| Compound | Symmetry | Functional | Result |
|---|---|---|---|
| BaAg2AlF8 | P-1, no. 2 | r2SCAN meta-GGA | electron occupation of the 4d subshell per silver atom 9.6; centroid of the occupied Ag 4d PDOS (E_VBM = 0) -1.73 eV; electron occupation of the 5p subshell per barium atom 5.9; centroid of the occupied Ba 5p PDOS (E_VBM = 0) -10.61 eV; electron occupation of the 3p subshell per aluminum atom 0.5; centroid of the occupied Al 3p PDOS (E_VBM = 0) -5.05 eV |
| Ca2Mg3Pd4 | Cmce | r2SCAN meta-GGA | electron occupation of the 4d subshell per palladium atom 9.7; Pd 4d-band center vs. E_F (occupied states) -2.97 eV |
| Ca2LaAu3 | Cmmm, no. 65 | r2SCAN meta-GGA | electron occupation of the 5d subshell per lanthanum atom 2.6; La 5d-band center vs. E_F (occupied states) -2.51 eV; electron occupation of the 4f subshell per lanthanum atom 0.2; La 4f-band center vs. E_F (occupied states) -2.42 eV; electron occupation of the 5d subshell per gold atom 9.7; Au 5d-band center vs. E_F (occupied states) -4.79 eV |
| Mg4InGa2 | R-3m | r2SCAN meta-GGA | electron occupation of the 5s subshell per indium atom 1.6; In 5s-band center vs. E_F (occupied states) -5.21 eV; electron occupation of the 5p subshell per indium atom 2.5; In 5p-band center vs. E_F (occupied states) -3.61 eV; electron occupation of the 4s subshell per gallium atom 1.6; Ga 4s-band center vs. E_F (occupied states) -6.22 eV |
| Zr4CuSnC2 | P-6m2, no. 187 | r2SCAN meta-GGA | electron occupation of the 4d subshell per zirconium atom 3.0; Zr 4d-band center vs. E_F (occupied states) -2.63 eV; electron occupation of the 3d subshell per copper atom 9.7; Cu 3d-band center vs. E_F (occupied states) -3.33 eV; electron occupation of the 5s subshell per tin atom 1.4; Sn 5s-band center vs. E_F (occupied states) -7.57 eV |
| Ca2NiIr3Ga4 | P-4m2, no. 115 | r2SCAN meta-GGA | electron occupation of the 4p subshell per gallium atom 2.3; Ga 4p-band center vs. E_F (occupied states) -3.41 eV |
| CaGeO3 perovskite | Pnma, no. 62 | r2SCAN meta-GGA | electron occupation of the 4s subshell per germanium atom 0.6; centroid of the occupied Ge 4s PDOS (E_VBM = 0) -7.92 eV; electron occupation of the 4p subshell per germanium atom 1.0; centroid of the occupied Ge 4p PDOS (E_VBM = 0) -4.86 eV; electron occupation of the 2p subshell per oxygen atom 5.2; centroid of the occupied O 2p PDOS (E_VBM = 0) -2.18 eV |
| TlReOBr4 | C2/m, no. 12 | r2SCAN+rVV10 | electron occupation of the 6s subshell per thallium atom 1.9; Tl 6s-band center vs. E_F (occupied states) -4.42 eV; electron occupation of the 6p subshell per thallium atom 0.7; Tl 6p-band center vs. E_F (occupied states) -3.47 eV; electron occupation of the 5d subshell per rhenium atom 4.8; Re 5d-band center vs. E_F (occupied states) -4.32 eV |
| MnRuRhAl | F-43m, no. 216 | r2SCAN meta-GGA | electron occupation of the 3d subshell per manganese atom 5.5; Mn 3d-band center vs. E_F (occupied states) -2.81 eV; electron occupation of the 4d subshell per ruthenium atom 7.6; Ru 4d-band center vs. E_F (occupied states) -2.43 eV; electron occupation of the 4d subshell per rhodium atom 8.4; Rh 4d-band center vs. E_F (occupied states) -2.97 eV |
| BiBO3 | R-3c, no. 167 | r2SCAN meta-GGA | electron occupation of the 6s subshell per bismuth atom 1.9; centroid of the occupied Bi 6s PDOS (E_VBM = 0) -8.88 eV; electron occupation of the 6p subshell per bismuth atom 1.2; centroid of the occupied Bi 6p PDOS (E_VBM = 0) -5.12 eV; electron occupation of the 2p subshell per boron atom 1.0; centroid of the occupied B 2p PDOS (E_VBM = 0) -5.47 eV |
| AgTe2Se | R3m, no. 160 | r2SCAN+rVV10 | electron occupation of the 4d subshell per silver atom 9.7; Ag 4d-band center vs. E_F (occupied states) -4.75 eV; electron occupation of the 5s subshell per tellurium atom 1.9; Te 5s-band center vs. E_F (occupied states) -11.85 eV; electron occupation of the 5p subshell per tellurium atom 4.0; Te 5p-band center vs. E_F (occupied states) -3.80 eV |
| C12H8ClNO2S2 | P-1, no. 2 | r2SCAN+rVV10 | electron occupation of the 2p subshell per carbon atom 2.8; centroid of the occupied C 2p PDOS (E_VBM = 0) -5.10 eV; electron occupation of the 1s subshell per hydrogen atom 0.7; centroid of the occupied H 1s PDOS (E_VBM = 0) -6.13 eV; electron occupation of the 2p subshell per oxygen atom 4.4; centroid of the occupied O 2p PDOS (E_VBM = 0) -4.22 eV |
| BiInAl2S6 | C2/c, no. 15 | r2SCAN meta-GGA | electron occupation of the 6s subshell per bismuth atom 2.0; centroid of the occupied Bi 6s PDOS (E_VBM = 0) -9.77 eV; electron occupation of the 6p subshell per bismuth atom 2.1; electron occupation of the 5s subshell per indium atom 0.9; centroid of the occupied In 5s PDOS (E_VBM = 0) -6.37 eV; electron occupation of the 5p subshell per indium atom 1.5 |
| MgAgZn2 | P4mm | r2SCAN meta-GGA | electron occupation of the 4d subshell per silver atom 9.9; Ag 4d-band center vs. E_F (occupied states) -5.63 eV; electron occupation of the 3d subshell per zinc atom 10; Zn 3d-band center vs. E_F (occupied states) -7.98 eV |
| CeRh3 | Pm-3m, no. 221 | r2SCAN meta-GGA | electron occupation of the 5d subshell per cerium atom 2.6; Ce 5d-band center vs. E_F (occupied states) -3.04 eV; electron occupation of the 4f subshell per cerium atom 1.1; Ce 4f-band center vs. E_F (occupied states) -1.64 eV; electron occupation of the 4d subshell per rhodium atom 8.2; Rh 4d-band center vs. E_F (occupied states) -2.48 eV |
| C7H8KNO3 | P2_1/c, no. 14 | r2SCAN+rVV10 | electron occupation of the 2p subshell per nitrogen atom 4.1; centroid of the occupied N 2p PDOS (E_VBM = 0) -5.38 eV; electron occupation of the 1s subshell per hydrogen atom 0.6; centroid of the occupied H 1s PDOS (E_VBM = 0) -6.41 eV |
| Cr3MnB4 | Pmm2, no. 25 | r2SCAN meta-GGA | electron occupation of the 3d subshell per chromium atom 5.1; Cr 3d-band center vs. E_F (occupied states) -2.83 eV; electron occupation of the 3d subshell per manganese atom 5.7; Mn 3d-band center vs. E_F (occupied states) -2.90 eV; electron occupation of the 2p subshell per boron atom 2.6; B 2p-band center vs. E_F (occupied states) -5.32 eV |
| TiNbRhAu | P4mm, no. 99 | r2SCAN meta-GGA | electron occupation of the 3d subshell per titanium atom 2.9; Ti 3d-band center vs. E_F (occupied states) -1.96 eV; electron occupation of the 4d subshell per niobium atom 4.2; Nb 4d-band center vs. E_F (occupied states) -2.29 eV; electron occupation of the 4d subshell per rhodium atom 8.2; Rh 4d-band center vs. E_F (occupied states) -3.22 eV |
| TiNbMoAl | F-43m | r2SCAN meta-GGA | electron occupation of the 3d subshell per titanium atom 2.8; Ti 3d-band center vs. E_F (occupied states) -1.80 eV; electron occupation of the 4d subshell per niobium atom 4.4; Nb 4d-band center vs. E_F (occupied states) -2.09 eV; electron occupation of the 4d subshell per molybdenum atom 5.4; Mo 4d-band center vs. E_F (occupied states) -2.03 eV |
| Zr4Fe3Al16 | P4/mmm | r2SCAN meta-GGA | electron occupation of the 4d subshell per zirconium atom 3.4; Zr 4d-band center vs. E_F (occupied states) -2.65 eV; electron occupation of the 3d subshell per iron atom 7.2; Fe 3d-band center vs. E_F (occupied states) -1.84 eV; electron occupation of the 3p subshell per aluminum atom 2.1; Al 3p-band center vs. E_F (occupied states) -3.74 eV |
| MnRu2 | C2/m | r2SCAN meta-GGA | electron occupation of the 3d subshell per manganese atom 5.6; Mn 3d-band center vs. E_F (occupied states) -2.96 eV; electron occupation of the 4d subshell per ruthenium atom 7.3; Ru 4d-band center vs. E_F (occupied states) -3.01 eV |
| BaRuZnP | P4/nmm, no. 129 | r2SCAN meta-GGA | electron occupation of the 5p subshell per barium atom 6.0; Ba 5p-band center vs. E_F (occupied states) -14.11 eV; electron occupation of the 4d subshell per ruthenium atom 7.6; Ru 4d-band center vs. E_F (occupied states) -2.87 eV; electron occupation of the 3d subshell per zinc atom 10; Zn 3d-band center vs. E_F (occupied states) -7.20 eV |
| K2CrF5 | Pnma | r2SCAN+U | electron occupation of the 3p subshell per potassium atom 6.0; centroid of the occupied K 3p PDOS (E_VBM = 0) -11.38 eV; electron occupation of the 3d subshell per chromium atom 3.9; centroid of the occupied Cr 3d PDOS (E_VBM = 0) -1.99 eV; electron occupation of the 2p subshell per fluorine atom 5.7; centroid of the occupied F 2p PDOS (E_VBM = 0) -3.37 eV |
| Ta2Ga | I4/mcm, no. 140 | r2SCAN meta-GGA | electron occupation of the 5d subshell per tantalum atom 4.0; Ta 5d-band center vs. E_F (occupied states) -2.20 eV; electron occupation of the 4s subshell per gallium atom 1.0; Ga 4s-band center vs. E_F (occupied states) -7.72 eV; electron occupation of the 4p subshell per gallium atom 2.5; Ga 4p-band center vs. E_F (occupied states) -3.58 eV |